Computed values

HSE06 run on Be2ThF8 (I-4m2, No. 119) finished: calculated least direct gap = 9.67 eV